{"formula": "Ga2AsSb(001) contacted by Nb3Ge", "xc": "DFT (r2SCAN)", "γ_int [J/m2]": 0.33}
{"formula": "TaFeGe", "sg": "P4/nmm", "xc": "r2SCAN + SOC", "Ta orbital moment for magnetization along the c axis [Bohr magnetons]": -0.004, "Ta orbital moment for magnetization along the a axis [Bohr magnetons]": -0.014, "Ge orbital moment for magnetization along the a axis [Bohr magnetons]": 0.000}
{"formula": "monoclinic Li2B2Se5", "sg": "C2/c", "case": "electron transport", "xc": "r2SCAN + SOC", "Seebeck coefficient (1e+21 cm⁻³ doping, 300 K) [μV K⁻¹]": -35}
{"formula": "rhombohedral Sc2C3N6", "sg": "R-3c", "case": "at a temperature of 600 K", "xc": "DFT (r2SCAN)", "c-axis lattice thermal conductivity of a single 100 nm grain [W/(m·K)]": 4.3}
{"formula": "rhombohedral AlLaO3", "case": "Mg(Al)–Mg(Al) complex", "xc": "hybrid DFT (HSE06)", "remark": "the host may rearrange around Mg_Al–Mg_Al(0); a level of Mg_Al–Mg_Al may be missing", "metastable ε(0/-1) − Ev [eV]": 0.78, "metastable Ec − ε(0/-1) [eV]": 4.69}
{"formula": "triclinic Dy2ZnS2O14Te2", "sg": "P-1", "case": "at a temperature of 300 K", "xc": "DFT (r2SCAN)", "four-phonon scattering as a percentage of all scattering of heat-carrying phonons": 7, "wave-like tunneling share of κL in percent": 13}
{"formula": "rhombohedral AlTa3P6O24", "sg": "R3", "case": "at a temperature of 300 K", "xc": "DFT (r2SCAN)", "κL along a in a single 100 nm grain [W/(m·K)]": 1.5, "b-axis lattice thermal conductivity of a single 100 nm grain [W/(m·K)]": 1.5, "c-axis lattice thermal conductivity of a single 100 nm grain [W/(m·K)]": 1.2}
{"formula": "rhombohedral KBO2", "sg": "R-3c", "case": "at a temperature of 300 K", "xc": "DFT (r2SCAN)", "four-phonon scattering as a percentage of all scattering of heat-carrying phonons": 12, "wave-like tunneling share of κL in percent": 26}
{"formula": "6H SiC(0001)B/GdVO4(110) interface", "xc": "r2SCAN+rVV10", "work per unit area to separate the interface into two free surfaces [J/m2]": 1.44, "shortest distance across the interface [Å]": 1.65, "interface dipole [eV]": 0.01}
{"formula": "tetragonal Ge3O4", "sg": "P4_2/mbc", "case": "S(O) defect, 8g position, fractional coordinates 0.33, 0.83, 0.25, growth environment where the defect forms most readily", "xc": "r2SCAN with HSE06 band edges", "remark": "further charges may be stable", "formation energy E_f of the defect with charge +1 for a Fermi level at the top of the valence band [eV]": 0.75}
{"formula": "orthorhombic InZnON", "sg": "Pca2_1", "xc": "DFT (r2SCAN)", "hole-polaron mass m_pol [mₑ]": 2.9}
{"formula": "monoclinic AuMgNaTe2", "sg": "P2/c", "case": "Au-197 Mossbauer data", "xc": "r2SCAN+rVV10", "quadrupole splitting ΔEQ of Au [mm/s]": -5.14, "Vzz(Au) [×10²¹ V/m²]": -48.3, "EFG asymmetry parameter η at the Au site": 0.13}
{"formula": "monoclinic TaS5", "sg": "P2_1/m", "xc": "r2SCAN + SOC", "remark": "The undoped crystal's own electrons and holes change the coefficient by 10 μV/K or more up to 10²¹ per cm³ at 300 K, up to 10²¹ at 600 K and up to 10²¹ at 900 K, and the second set's often at heavier doping and lower temperature too. Those values, of which some even have their sign reversed, hang on the overlap, and on giving electrons and holes the same relaxation time. r2SCAN can close a real gap. HSE06 gives these bands no gap", "intrinsic Seebeck coefficient along the second most conductive axis at 300 K [μV K⁻¹]": 2, "intrinsic Seebeck coefficient along the second most conductive axis at 600 K [μV K⁻¹]": 3, "intrinsic Seebeck coefficient along the second most conductive axis at 900 K [μV K⁻¹]": 2}
{"formula": "Ruddlesden-Popper Ba2SnO4", "sg": "I4/mmm", "case": "Gd on Ba's site, in the growth that favours it most", "xc": "r2SCAN with HSE06 band edges", "defect formation energy E^f for a mid-gap Fermi level [eV]": 0.60}
{"formula": "tetragonal Ga5Mn2Zr", "sg": "I4/mmm", "xc": "r2SCAN + SOC", "magnetocrystalline anisotropy constant [MJ/m³]": -0.36, "magnetocrystalline anisotropy energy [meV per magnetic atom]": -0.14}
{"formula": "tetragonal In5IrNa", "sg": "P4/mmm", "xc": "DFT (r2SCAN)", "Vzz(Ir) [×10²¹ V/m²]": 2.20, "EFG asymmetry parameter η at the Ir site": 0.00}
{"formula": "orthorhombic Ga7Co5La", "sg": "Imm2", "xc": "r2SCAN + SOC", "magnetocrystalline anisotropy constant [MJ/m³]": 0.25, "magnetocrystalline anisotropy energy [meV per magnetic atom]": 0.059, "μ₀H_a [T]": 1.3, "magnetic hardness parameter √(K/(μ₀M_s²))": 1.20, "theoretical maximum energy product [kJ/m³]": 43}
{"formula": "monoclinic Ba2Si3O8", "sg": "P2_1/c", "case": "vanadium on the Si site, Wyckoff position 4e at (0.15, 0.18, 0.39)", "xc": "r2SCAN with HSE06 band edges", "no-phonon line energy for hole trapping by the defect in charge state 0 [eV]": 3.31, "reorganisation energy λ for hole capture by a centre of charge 0 [eV]": 1.38, "average vibrational quantum for hole capture by a center of charge 0 [meV]": 77, "photoluminescence peak energy for radiative recombination of a valence-band hole with the defect in charge state 0 [eV]": 1.93, "emission FWHM at 300 K for hole capture in charge state 0 [eV]": 0.81}
{"formula": "Ti2CoGa2", "sg": "I41/amd", "xc": "DFT (r2SCAN)", "Dsw [meV Å²]": 484, "exchange stiffness [pJ/m]": 1.6}
{"formula": "monoclinic PdSb2S4", "sg": "P2_1/c", "case": "p-type carriers", "xc": "r2SCAN + SOC", "remark": "The undoped crystal's own electrons and holes change the coefficient by 10 μV/K or more up to 10¹⁹ per cm³ at 900 K, and the second set's often at heavier doping and lower temperature too. Those values hang on the gap, and on giving electrons and holes the same relaxation time. r2SCAN usually makes a gap too narrow. HSE06 gives these bands a gap of 1.40 eV", "Seebeck coefficient (1e+21 cm⁻³ doping, 300 K) [μV K⁻¹]": 25}
{"formula": "orthorhombic SnAl2Pt2RhY3", "sg": "Amm2", "xc": "DFT (r2SCAN)", "Vzz(Pt) [×10²¹ V/m²]": 39.2, "EFG asymmetry parameter η at the Pt site": 0.05}
{"formula": "Cr5Pt3", "sg": "Cmmm", "xc": "r2SCAN + SOC", "magnetocrystalline anisotropy constant [MJ/m³]": 2.14, "magnetocrystalline anisotropy energy [meV per magnetic atom]": 0.31, "μ₀H_a [T]": 16, "magnetic hardness parameter √(K/(μ₀M_s²))": 4.85, "theoretical maximum energy product [kJ/m³]": 23}
{"formula": "monoclinic FeSrTeO6", "sg": "C2", "xc": "r2SCAN + SOC", "magnetocrystalline anisotropy constant [MJ/m³]": 1.26, "magnetocrystalline anisotropy energy [meV per magnetic atom]": 0.97, "μ₀H_a [T]": 8.4, "magnetic hardness parameter √(K/(μ₀M_s²))": 3.33, "theoretical maximum energy product [kJ/m³]": 28}
{"formula": "rhombohedral Sr6CaHfB6O18", "sg": "R-3", "case": "Nb(Hf) defect", "xc": "r2SCAN with HSE06 band edges", "remark": "further charges may be stable", "classical NMP hole-capture barrier (initial charge state 0) [eV]": 1.23}
{"formula": "orthorhombic SrGeS2", "sg": "Pmc2_1", "xc": "DFT (r2SCAN)", "root-mean-square displacement of sulfur atoms along a at 298 K [Å]": 0.103, "r.m.s. amplitude of vibration of sulfur parallel to the b axis at 298 K [Å]": 0.108, "square root of the c-axis mean-square displacement (MSD) of S at 298 K [Å]": 0.099}
{"formula": "monoclinic Hg2Na3F8", "sg": "C2/m", "xc": "DFT (r2SCAN)", "Vzz(Hg) [×10²¹ V/m²]": 11.0, "EFG asymmetry parameter η at the Hg site": 0.53, "absolute value of the nuclear quadrupole coupling constant of mercury [MHz]": 103, "highest nuclear quadrupole resonance frequency of mercury [MHz]": 53.9}
{"formula": "monoclinic BiHo2Na3O6", "sg": "C2/m", "xc": "hybrid DFT (HSE06)", "remark": "4f levels left out", "bandgap calculated with spin–orbit coupling (SOC) [eV]": 3.97, "calculated SOC-corrected minimum direct gap [eV]": 4.00}
{"formula": "monoclinic TaLaN3", "sg": "C2/m", "xc": "DFT (r2SCAN)", "E_form [eV/atom]": -1.30}
{"formula": "tetragonal Sn3Ba4O10", "sg": "I4/mmm", "case": "Cl(O) defect, site 4e, (x, y, z) = (0, 0, 0.21), μ limit with the lowest defect E_form", "xc": "r2SCAN with HSE06 band edges", "remark": "further charges may be stable", "formation energy E_f of the defect with charge +1 for a Fermi level at the top of the valence band [eV]": -1.25, "formation energy E_f of the defect with charge 0 for a Fermi level at the top of the valence band [eV]": 1.86}
{"formula": "orthorhombic Zn5Pd2Sr", "sg": "Immm", "xc": "DFT (r2SCAN)", "universal anisotropy": 0.17}
{"formula": "La5IrSi2", "sg": "Pnma", "case": "193Ir Mössbauer spectrum", "xc": "DFT (r2SCAN)", "quadrupole splitting ΔEQ of Ir [mm/s]": 5.66, "Vzz(Ir) [×10²¹ V/m²]": 34.1, "EFG asymmetry parameter η at the Ir site": 0.69}
{"formula": "monoclinic Zn2Cd2TeSe3", "sg": "C2", "xc": "r2SCAN+rVV10", "1D u_rms(Cd) at 0 K [Å]": 0.047, "1D u_rms(Zn) at 0 K [Å]": 0.050, "1D u_rms(Te) at 0 K [Å]": 0.040, "1D u_rms(Se) at 0 K [Å]": 0.044}